Relaxed structures from a DFT study of Si on C's site near the interface of SiO2 on 4H-SiC(1-100)

They can include metastable forms and reference structures, such as a clean host or a free molecule. Learned potentials proposed many of the starting structures, and made any amorphous part.

A periodic cell (C79H4O69Si113, charge +2, net moment 2 μB), relaxed in r2SCAN:
265
Lattice="12.3112 0 0 0 10.0772 0 -0.1149 0.7693 25.09" pbc="T T T"
Si 7.625 5.155 0.141
Si 4.524 5.281 0.133
C 7.783 7.069 0.131
C 4.591 7.197 0.092
C 1.491 7.189 0.21
H 3.034 10.043 0.156
Si 10.755 5.117 0.307
Si 1.486 5.297 0.289
C 10.766 7.016 0.298
C 6.076 4.583 1.018
Si 6.135 7.782 0.967
Si 6.091 2.701 1.095
Si 12.301 2.656 1.145
Si 3.029 2.791 1.103
C 9.159 4.543 1.097
Si 3.057 7.773 1.097
Si 9.227 7.784 1.141
C 6.167 9.66 1.115
C 9.206 9.662 1.141
Si 9.194 2.7 1.192
C 12.304 4.546 1.161
C 3.04 4.685 1.168
Si 12.297 7.78 1.163
C 3.046 9.64 1.179
C 12.238 9.65 1.175
Si 1.504 0.206 2.028
Si 4.595 0.214 1.995
Si 7.664 0.225 2.019
C 1.532 2.098 2.024
C 4.558 2.111 1.99
C 7.634 2.09 2.011
Si 10.731 0.197 2.078
C 10.745 2.09 2.062
Si 6.115 5.207 2.835
C 6.122 7.117 2.751
Si 9.191 5.197 2.885
Si 12.288 5.208 2.933
Si 3.05 5.259 2.928
C 3.057 7.148 2.896
C 9.256 7.107 2.872
C 12.29 7.11 2.922
Si 7.652 7.846 3.514
C 7.65 4.53 3.738
Si 1.518 2.716 3.809
Si 4.575 2.717 3.785
Si 7.656 2.663 3.782
Si 10.748 2.71 3.828
C 1.517 4.607 3.832
C 4.595 4.615 3.793
C 10.732 4.604 3.81
Si 10.764 7.746 3.826
Si 1.521 7.76 3.807
Si 4.601 7.764 3.754
C 1.506 9.645 3.813
C 4.6 9.645 3.787
C 10.745 9.627 3.843
C 7.676 9.687 3.788
Si -0.021 0.196 4.721
Si 3.051 0.195 4.693
Si 6.117 0.198 4.688
Si 9.223 0.192 4.723
C 3.051 2.091 4.698
C 6.115 2.08 4.683
C 9.206 2.079 4.711
C 12.287 2.093 4.712
Si 7.658 4.947 5.57
Si 1.51 5.231 5.61
Si 4.588 5.216 5.58
Si 10.747 5.22 5.599
C 1.518 7.126 5.595
C 4.565 7.125 5.561
Si 7.696 7.115 5.569
C 10.8 7.12 5.609
Si -0.02 2.721 6.492
Si 3.039 2.716 6.476
Si 6.105 2.663 6.475
Si 9.237 2.668 6.51
C 6.087 4.53 6.487
C 9.245 4.54 6.506
C 3.053 4.605 6.497
C 12.28 4.608 6.503
Si 0.011 7.758 6.521
Si 3.029 7.755 6.496
C -0.016 9.642 6.504
C 3.049 9.639 6.48
C 6.111 9.698 6.498
C 9.26 9.711 6.532
Si 5.911 7.864 6.62
Si 9.435 7.871 6.65
Si 10.796 0.234 7.435
C 1.504 2.091 7.371
C 4.568 2.085 7.353
C 7.669 2.083 7.367
C 10.785 2.105 7.425
Si 1.514 10.278 7.392
Si 4.557 10.296 7.389
Si 7.682 10.28 7.401
Si 6.119 5.216 8.246
Si 3.055 5.228 8.293
Si 9.223 5.227 8.279
Si 12.271 5.234 8.296
C -0.025 7.129 8.304
C 3.064 7.126 8.28
C 6.126 7.12 8.3
C 9.254 7.128 8.34
Si 1.494 2.708 9.149
Si 4.59 2.716 9.108
Si 7.669 2.718 9.14
C 7.662 4.611 9.109
C 4.597 9.625 9.144
Si 10.767 2.728 9.214
C 1.496 4.598 9.166
C 4.608 4.603 9.185
C 10.739 4.616 9.232
Si 4.596 7.744 9.203
Si 1.52 7.756 9.184
Si 7.686 7.762 9.189
C 1.51 9.641 9.172
C 7.687 9.641 9.162
C 10.772 9.649 9.202
Si 10.769 7.762 9.255
C 3.055 2.057 9.941
C 6.115 2.081 9.976
C 9.204 2.091 10.038
Si 3.06 10.241 10.044
Si 6.133 10.275 10.023
C -0.004 2.109 10.135
Si -0.01 10.284 10.12
Si 9.227 10.284 10.076
Si 1.489 5.244 10.943
Si 7.65 5.247 10.867
Si 4.648 5.226 11.011
Si 10.73 5.265 11.048
C 1.524 7.136 10.954
C 4.662 7.121 10.967
C 7.686 7.142 10.96
C 10.728 7.157 11.041
Si 3.04 2.711 11.643
Si 6.068 2.686 11.735
Si 9.221 2.693 11.815
C 3.037 4.596 11.769
C 9.122 4.57 11.8
Si 3.106 7.707 11.818
C 3.078 9.579 11.821
C 6.143 9.684 11.784
C 6.213 4.557 11.876
Si -0.014 7.774 11.856
Si 6.178 7.81 11.863
Si 9.182 7.825 11.912
C -0.011 9.636 11.908
C 9.227 9.701 11.86
Si -0.008 2.766 11.958
C -0.037 4.658 11.951
C 4.522 2.097 12.613
C 1.62 2.056 12.684
C 7.608 2.121 12.659
C 10.739 2.094 12.743
Si 1.571 10.229 12.729
Si 4.597 10.285 12.685
Si 7.656 10.33 12.708
Si 10.768 10.298 12.826
O 8.703 4.95 13.165
O 3.279 6.93 13.262
O -0.043 7.113 13.351
Si 2.994 5.337 13.489
O 6.383 7.491 13.48
O 8.973 7.561 13.533
Si 7.156 4.463 13.553
Si 0.087 5.511 13.651
H 10.667 2.488 13.768
O 7.327 2.842 13.896
O 2.132 2.525 13.976
H 4.635 9.822 14.086
Si 3.778 2.776 14.161
O 1.566 5.234 14.224
O 1.724 9.713 14.247
O 7.61 9.714 14.214
O 4.019 4.404 14.343
Si 7.652 8.083 14.369
O 10.822 9.821 14.384
O 11.364 5.085 14.804
O 6.647 5.121 14.894
O 4.221 2.067 15.511
Si 1.754 8.99 15.696
O 2.788 7.734 15.752
Si 11.18 9.395 15.918
O 7.637 7.787 15.951
O 0.229 8.506 15.976
O 11.008 3.084 16.442
Si 11.319 4.673 16.373
Si 6.101 5.159 16.42
O 5.065 6.404 16.472
O 9.942 8.649 16.601
O 11.498 0.601 16.825
O 2.27 10.092 16.776
Si 4.197 2.828 16.948
Si 3.976 7.52 16.851
O 5.483 3.777 16.987
O 2.948 3.848 17.081
O 0.441 4.924 17.123
O 10.11 5.448 17.09
O 4.612 9.018 17.12
O 7.411 5.27 17.306
Si 8.499 8.333 17.256
Si 11.685 2.031 17.471
O 0.926 2.416 17.706
Si 1.523 3.92 17.823
Si 3.576 10.142 17.751
O 7.759 9.627 17.947
O 4.161 1.565 17.963
Si 8.799 5.528 18.035
O 3.226 7.091 18.228
O 8.679 7.138 18.371
O 11.017 2.163 18.93
O 8.908 4.359 19.171
O 3.169 9.581 19.219
O 1.794 4.332 19.36
Si 8.017 10.199 19.475
Si 3.323 7.999 19.567
O 9.596 9.791 19.581
O 7.886 1.775 19.763
O 4.817 7.757 20.133
Si 8.561 3.223 20.308
O 11.702 8.145 20.307
Si 11.275 2.154 20.528
O 2.095 7.582 20.508
O 7.026 9.305 20.46
Si 10.687 9.369 20.687
Si 1.192 4.329 20.855
O 0.191 3.073 21.023
Si 6.116 8.058 21.032
O 11.548 10.705 21.02
O 9.892 2.757 21.116
O 0.373 5.724 21.065
Si 0.601 7.328 21.055
O 6.944 6.667 21.216
O 7.765 4.145 21.427
O 2.431 4.133 21.922
O 9.691 8.962 21.897
Si 7.791 5.616 22.121
O 9.242 6.39 22.327
O 5.505 8.336 22.506
O 0.568 7.899 22.568
Si 9.366 7.868 22.989
O 2.92 8.963 23.058
Si 2.738 4.497 23.459
Si 4.458 8.934 23.548
Si 1.397 8.796 23.601
O 4.091 5.407 23.728
O 7.305 5.456 23.68
O 0.776 10.314 23.671
O 4.949 10.499 23.698
O 7.644 0.909 23.829
O 10.502 0.87 23.86
O 1.458 5.42 23.888
O 8.009 8.25 23.859
H 10.71 5.467 23.989
O 10.616 8.142 24.025
Si 6.157 1.13 24.5
Si 11.989 1.051 24.536
Si 9.075 1.22 24.549
O 2.853 3.26 24.555
O 5.943 2.736 24.709
O -0.094 2.668 24.756
O 9.096 2.838 24.78

A periodic cell (C79H4O69Si113), relaxed in r2SCAN:
265
Lattice="12.3112 0 0 0 10.0772 0 -0.1149 0.7693 25.09" pbc="T T T"
Si 4.529 5.282 0.147
C 4.588 7.197 0.099
Si 7.63 5.17 0.16
C 7.767 7.077 0.155
C 1.496 7.188 0.214
H 3.036 10.039 0.165
Si 10.761 5.145 0.324
Si 1.485 5.297 0.3
C 10.763 7.038 0.309
C 6.077 4.582 1.024
Si 6.145 7.776 0.976
Si 6.095 2.701 1.106
Si 3.03 2.787 1.116
C 9.163 4.547 1.101
Si 3.059 7.768 1.107
Si 9.244 7.763 1.121
C 6.164 9.66 1.123
C 9.203 9.66 1.144
Si 9.195 2.706 1.196
Si 12.3 2.656 1.153
C -0.005 4.542 1.166
C 3.041 4.682 1.172
Si 12.288 7.764 1.16
C 3.046 9.636 1.187
C 12.239 9.643 1.181
Si 1.503 0.199 2.036
Si 4.599 0.207 2.007
Si 7.668 0.219 2.031
C 1.532 2.092 2.029
C 4.559 2.108 1.995
C 7.637 2.09 2.014
Si 10.727 0.19 2.082
C 10.745 2.087 2.065
Si 6.117 5.213 2.848
C 6.119 7.119 2.752
Si 9.185 5.21 2.891
Si 12.288 5.208 2.941
Si 3.051 5.257 2.938
C 3.057 7.144 2.901
C 9.25 7.111 2.856
C 12.294 7.107 2.925
Si 7.665 7.825 3.545
C 7.65 4.53 3.747
Si 1.518 2.712 3.816
Si 4.577 2.715 3.793
Si 7.655 2.665 3.788
Si 10.744 2.709 3.831
C 1.517 4.602 3.838
C 4.594 4.611 3.799
C 10.73 4.601 3.813
Si 10.755 7.733 3.823
Si 1.518 7.751 3.814
Si 4.606 7.753 3.768
C 1.504 9.64 3.818
C 4.598 9.64 3.795
C 10.742 9.621 3.845
C 7.673 9.688 3.787
Si 3.051 0.188 4.7
Si 6.121 0.188 4.699
Si 9.215 0.183 4.725
Si 12.285 0.188 4.724
C 3.05 2.087 4.703
C 6.114 2.076 4.686
C 9.206 2.075 4.713
C 12.285 2.088 4.715
Si 7.663 4.966 5.582
Si 1.509 5.231 5.616
Si 4.587 5.223 5.588
Si 10.746 5.222 5.603
C 1.515 7.123 5.601
C 4.533 7.125 5.571
Si 7.675 7.127 5.577
C 10.82 7.117 5.61
Si -0.024 2.715 6.494
Si 3.037 2.713 6.48
Si 6.102 2.663 6.476
Si 9.237 2.664 6.51
C 6.085 4.526 6.489
C 9.245 4.528 6.507
C 3.049 4.6 6.501
C 12.278 4.6 6.505
Si 0.008 7.745 6.508
Si 3.028 7.744 6.487
C -0.019 9.634 6.505
C 3.041 9.635 6.485
C 6.094 9.698 6.506
C 9.257 9.699 6.531
Si 5.93 7.836 6.597
Si 9.419 7.836 6.618
C 1.5 2.085 7.372
C 4.561 2.082 7.354
C 7.666 2.074 7.364
C 10.782 2.092 7.425
Si 1.51 10.27 7.388
Si 4.559 10.289 7.383
Si 7.674 10.265 7.387
Si 10.787 10.296 7.426
Si 6.114 5.22 8.244
Si 3.053 5.226 8.293
Si 9.221 5.223 8.274
Si 12.268 5.229 8.294
C -0.028 7.123 8.304
C 3.056 7.122 8.284
C 6.104 7.117 8.316
C 9.256 7.123 8.341
Si 1.489 2.702 9.146
Si 4.587 2.712 9.102
Si 7.666 2.711 9.131
C 7.658 4.604 9.105
C 4.588 9.619 9.146
Si 10.762 2.721 9.209
C 1.492 4.591 9.167
C 4.603 4.598 9.187
C 10.737 4.609 9.231
Si 1.516 7.748 9.175
Si 4.597 7.733 9.2
Si 7.677 7.748 9.169
Si 10.76 7.75 9.243
C 1.504 9.636 9.173
C 7.682 9.631 9.157
C 10.768 9.641 9.201
C 3.05 2.051 9.938
C 6.111 2.074 9.971
C 9.199 2.083 10.033
Si 3.057 10.232 10.035
Si 6.128 10.265 10.009
C -0.008 2.103 10.134
Si -0.016 10.277 10.11
Si 9.22 10.275 10.062
Si 1.486 5.239 10.937
Si 7.649 5.239 10.857
Si 4.645 5.223 11.005
Si 10.725 5.261 11.041
C 1.52 7.131 10.955
C 4.651 7.115 10.976
C 7.682 7.136 10.957
C 10.728 7.153 11.042
Si 3.035 2.703 11.635
Si 6.069 2.678 11.726
Si 9.211 2.688 11.808
C 3.033 4.59 11.769
C 9.124 4.564 11.788
Si 3.102 7.7 11.816
Si -0.018 7.769 11.849
C 3.071 9.572 11.821
C 6.139 9.677 11.778
C 6.209 4.551 11.871
C -0.041 4.654 11.95
Si 6.172 7.803 11.852
Si 9.178 7.818 11.899
C -0.015 9.632 11.907
C 9.222 9.696 11.854
Si -0.011 2.76 11.953
C 4.519 2.091 12.607
C 7.606 2.117 12.645
C 1.614 2.054 12.675
C 10.735 2.091 12.735
Si 1.568 10.23 12.713
Si 4.594 10.278 12.672
Si 7.65 10.329 12.69
Si 10.762 10.295 12.809
O 8.7 4.945 13.16
O 3.26 6.924 13.269
O -0.038 7.111 13.351
Si 7.157 4.449 13.537
Si 2.986 5.329 13.48
O 6.379 7.494 13.481
O 8.973 7.563 13.531
Si 0.087 5.507 13.638
H 10.659 2.481 13.76
O 7.311 2.835 13.899
O 2.132 2.518 13.976
Si 3.776 2.771 14.145
H 4.631 9.822 14.077
O 1.561 5.222 14.227
O 1.715 9.729 14.245
O 7.608 9.72 14.206
O 4.013 4.4 14.344
Si 7.652 8.089 14.354
O 10.818 9.826 14.379
O 11.368 5.095 14.809
O 6.656 5.122 14.882
O 4.218 2.071 15.506
O 2.787 7.748 15.749
Si 1.753 9.004 15.685
O 7.64 7.803 15.945
Si 11.179 9.406 15.908
O 0.23 8.52 15.983
Si 11.321 4.686 16.373
Si 6.106 5.166 16.397
O 11.006 3.098 16.452
O 5.074 6.418 16.452
O 9.948 8.66 16.607
O 11.495 0.614 16.818
Si 3.987 7.533 16.832
O 2.273 10.102 16.772
Si 4.196 2.84 16.933
O 5.481 3.792 16.979
O 2.947 3.857 17.082
O 0.439 4.932 17.137
O 10.112 5.46 17.094
O 4.621 9.034 17.101
Si 8.499 8.346 17.248
O 7.409 5.277 17.299
Si 11.685 2.039 17.471
O 0.927 2.423 17.705
Si 3.585 10.153 17.737
Si 1.525 3.926 17.828
O 4.165 1.578 17.955
Si 8.795 5.538 18.031
O 7.766 9.64 17.951
O 3.251 7.099 18.214
O 8.673 7.148 18.364
O 11.023 2.168 18.932
O 8.905 4.365 19.164
O 3.188 9.589 19.206
O 1.806 4.329 19.366
Si 8.025 10.206 19.484
Si 3.343 8.006 19.556
O 9.605 9.801 19.582
O 7.892 1.785 19.77
O 4.835 7.766 20.121
Si 8.562 3.24 20.317
O 11.713 8.158 20.307
Si 11.279 2.161 20.533
O 2.104 7.582 20.474
O 7.029 9.315 20.461
Si 10.687 9.372 20.702
Si 1.202 4.337 20.864
O 0.197 3.081 21.019
O 0.383 5.734 21.05
Si 6.124 8.064 21.046
O 11.549 10.714 21.022
O 9.899 2.775 21.113
Si 0.617 7.339 21.051
O 6.946 6.672 21.217
O 7.772 4.165 21.429
O 2.436 4.139 21.931
O 9.681 8.962 21.891
Si 7.806 5.638 22.14
O 9.254 6.405 22.318
O 5.493 8.339 22.504
O 0.614 7.906 22.55
Si 9.397 7.878 23.02
O 2.926 8.981 23.067
Si 2.74 4.502 23.478
Si 1.403 8.798 23.619
Si 4.461 8.935 23.57
O 4.093 5.409 23.733
O 7.314 5.467 23.688
O 0.772 10.314 23.672
O 4.962 10.499 23.699
O 7.646 0.913 23.835
O 10.502 0.87 23.863
O 1.457 5.421 23.893
O 8.023 8.24 23.855
H 10.713 5.474 24.011
O 10.689 8.111 23.98
Si 6.163 1.127 24.52
Si 11.986 1.044 24.552
Si 9.077 1.216 24.569
O 2.853 3.259 24.56
O 5.943 2.736 24.715
O -0.092 2.663 24.761
O 9.1 2.838 24.783

A periodic cell (C79H4O69Si113, charge +1, net moment 1 μB), relaxed in r2SCAN:
265
Lattice="12.3112 0 0 0 10.0772 0 -0.1149 0.7693 25.09" pbc="T T T"
Si 4.521 5.283 0.138
C 4.579 7.198 0.091
Si 7.623 5.168 0.151
C 7.76 7.077 0.15
C 1.486 7.188 0.212
H 3.027 10.04 0.158
Si 10.755 5.141 0.32
Si 1.479 5.297 0.294
C 10.755 7.034 0.32
C 6.071 4.583 1.02
Si 6.133 7.779 0.96
Si 6.088 2.703 1.097
Si 12.295 2.657 1.148
Si 3.024 2.789 1.109
C 9.156 4.549 1.101
Si 3.05 7.77 1.096
Si 9.225 7.769 1.128
C 6.158 9.662 1.116
C 9.196 9.662 1.143
Si 9.19 2.707 1.192
C 12.3 4.543 1.165
C 3.035 4.684 1.169
Si 12.283 7.768 1.159
C 3.039 9.638 1.181
C 12.233 9.645 1.178
Si 1.496 0.202 2.028
Si 4.591 0.212 1.995
Si 7.661 0.225 2.019
C 1.527 2.094 2.026
C 4.553 2.111 1.991
C 7.63 2.093 2.011
Si 10.722 0.193 2.077
C 10.739 2.089 2.063
C 6.106 7.119 2.742
Si 6.11 5.211 2.837
Si 9.181 5.204 2.888
Si 12.283 5.207 2.936
Si 3.044 5.257 2.93
C 3.048 7.146 2.896
C 9.233 7.11 2.878
C 12.283 7.108 2.927
Si 7.627 7.845 3.526
C 7.644 4.53 3.743
Si 4.595 7.761 3.749
Si 1.513 2.713 3.81
Si 4.571 2.716 3.785
Si 7.651 2.664 3.782
Si 10.741 2.708 3.828
C 1.512 4.604 3.835
C 4.59 4.614 3.795
C 10.726 4.602 3.812
Si 10.749 7.74 3.825
Si 1.512 7.755 3.807
C 1.5 9.642 3.815
C 4.593 9.643 3.788
C 10.737 9.623 3.844
C 7.667 9.693 3.784
Si 3.046 0.192 4.691
Si 6.114 0.198 4.684
Si 9.214 0.186 4.722
Si 12.283 0.191 4.721
C 3.046 2.089 4.699
C 6.109 2.079 4.683
C 9.201 2.076 4.713
C 12.281 2.09 4.713
Si 7.666 4.949 5.577
Si 1.508 5.228 5.611
Si 4.589 5.215 5.58
Si 10.744 5.216 5.601
C 1.515 7.122 5.597
C 4.56 7.124 5.559
Si 7.694 7.113 5.564
C 10.797 7.116 5.613
Si -0.023 2.716 6.492
Si 3.037 2.713 6.475
Si 6.105 2.661 6.473
Si 9.238 2.663 6.511
C 6.087 4.527 6.487
C 9.246 4.529 6.51
C 3.053 4.602 6.497
C 12.279 4.603 6.504
Si 0.005 7.75 6.519
Si 3.026 7.751 6.492
C -0.018 9.636 6.504
C 3.046 9.636 6.48
C 6.109 9.695 6.495
C 9.257 9.703 6.533
Si 5.904 7.865 6.611
Si 9.42 7.854 6.655
C 1.503 2.087 7.371
C 4.566 2.082 7.351
C 7.667 2.078 7.366
C 10.784 2.095 7.426
Si 1.511 10.273 7.39
Si 4.555 10.293 7.385
Si 7.682 10.274 7.398
Si 10.792 10.302 7.432
Si 6.122 5.212 8.243
Si -0.039 5.229 8.297
Si 3.057 5.224 8.292
Si 9.227 5.221 8.281
C -0.023 7.125 8.306
C 3.065 7.123 8.278
C 6.131 7.116 8.291
C 9.262 7.123 8.353
Si 1.494 2.704 9.148
Si 4.592 2.712 9.105
Si 7.67 2.713 9.138
C 7.662 4.606 9.107
C 4.597 9.62 9.141
Si 10.767 2.723 9.214
C 1.498 4.593 9.165
C 4.61 4.599 9.183
C 10.742 4.611 9.233
Si 4.599 7.74 9.196
Si 1.521 7.751 9.18
Si 7.69 7.755 9.186
C 1.51 9.637 9.171
C 7.687 9.635 9.16
C 10.773 9.643 9.203
Si 10.77 7.754 9.257
C 3.056 2.053 9.938
C 6.115 2.076 9.973
C 9.204 2.086 10.036
Si 3.061 10.236 10.039
Si 6.134 10.27 10.017
C -0.003 2.105 10.135
Si -0.01 10.281 10.116
Si 9.228 10.28 10.072
Si 1.492 5.24 10.941
Si 7.654 5.239 10.865
Si 4.653 5.221 11.007
Si 10.732 5.262 11.05
C 1.528 7.132 10.953
C 4.665 7.116 10.963
C 7.688 7.137 10.96
C 10.734 7.155 11.048
Si 3.043 2.704 11.639
Si 6.074 2.679 11.734
Si 9.218 2.69 11.816
C 3.041 4.591 11.767
C 9.129 4.566 11.792
Si 3.111 7.702 11.812
C 3.08 9.573 11.819
C 6.144 9.678 11.78
C 6.214 4.553 11.873
Si -0.01 7.772 11.855
Si 6.18 7.806 11.858
Si 9.185 7.821 11.909
C -0.008 9.634 11.907
C 9.228 9.698 11.858
Si -0.005 2.762 11.958
C -0.032 4.656 11.952
C 4.524 2.091 12.61
C 7.612 2.118 12.649
C 1.621 2.055 12.677
C 10.742 2.093 12.738
Si 1.575 10.23 12.72
Si 4.6 10.28 12.678
Si 7.655 10.33 12.698
Si 10.769 10.297 12.817
O 8.702 4.949 13.161
O 3.284 6.925 13.258
O -0.03 7.112 13.353
Si 7.161 4.452 13.548
Si 2.999 5.331 13.482
O 6.383 7.493 13.48
O 8.974 7.563 13.534
Si 0.096 5.509 13.646
H 10.668 2.483 13.764
O 7.314 2.837 13.9
O 2.137 2.523 13.974
H 4.637 9.818 14.08
Si 3.782 2.771 14.153
O 1.574 5.231 14.225
O 1.725 9.721 14.245
O 7.61 9.717 14.209
O 4.024 4.399 14.341
Si 7.654 8.087 14.363
O 10.823 9.821 14.38
O 11.374 5.09 14.807
O 6.658 5.123 14.889
O 4.222 2.066 15.509
O 2.792 7.741 15.746
Si 1.756 8.996 15.689
O 7.641 7.797 15.95
Si 11.183 9.4 15.912
O 0.232 8.511 15.976
O 11.011 3.091 16.447
Si 11.323 4.679 16.374
Si 6.106 5.162 16.409
O 5.071 6.409 16.459
O 9.948 8.657 16.604
O 11.503 0.607 16.816
Si 3.984 7.525 16.839
O 2.274 10.095 16.773
Si 4.199 2.832 16.94
O 5.484 3.783 16.98
O 2.949 3.85 17.079
O 0.442 4.927 17.131
O 10.112 5.453 17.089
O 4.619 9.025 17.109
O 7.41 5.275 17.306
Si 8.502 8.341 17.254
Si 11.688 2.034 17.471
O 0.928 2.419 17.708
Si 3.583 10.146 17.744
Si 1.527 3.922 17.826
O 4.165 1.57 17.959
Si 8.799 5.533 18.034
O 7.764 9.634 17.951
O 3.238 7.094 18.216
O 8.68 7.143 18.367
O 11.019 2.159 18.929
O 8.91 4.361 19.168
O 3.18 9.582 19.211
O 1.806 4.331 19.362
Si 8.021 10.203 19.482
Si 3.334 7.999 19.559
O 9.599 9.795 19.583
O 7.89 1.781 19.769
O 4.827 7.757 20.122
Si 8.564 3.233 20.315
O 11.706 8.15 20.305
Si 11.278 2.154 20.529
O 2.098 7.578 20.486
O 7.024 9.311 20.46
Si 10.685 9.368 20.698
Si 1.198 4.331 20.857
O 0.197 3.073 21.014
Si 0.607 7.331 21.049
Si 6.119 8.06 21.038
O 11.549 10.707 21.021
O 9.899 2.766 21.113
O 0.377 5.726 21.052
O 6.945 6.67 21.218
O 7.774 4.159 21.43
O 2.431 4.135 21.927
O 9.685 8.962 21.897
Si 7.802 5.632 22.134
O 9.249 6.403 22.33
O 5.49 8.337 22.501
O 0.592 7.899 22.554
Si 9.384 7.879 23.017
O 2.914 8.975 23.061
Si 2.734 4.498 23.468
Si 1.391 8.796 23.609
Si 4.451 8.934 23.555
O 4.087 5.406 23.73
O 7.307 5.463 23.686
O 0.767 10.313 23.67
O 4.95 10.499 23.696
O 7.639 0.914 23.831
O 10.496 0.872 23.861
O 1.453 5.418 23.891
O 8.011 8.247 23.857
H 10.707 5.478 24.006
O 10.66 8.126 24.004
Si 11.981 1.046 24.543
Si 6.154 1.13 24.507
Si 9.07 1.218 24.559
O 2.848 3.259 24.557
O 5.936 2.737 24.71
O -0.098 2.664 24.759
O 9.093 2.839 24.782
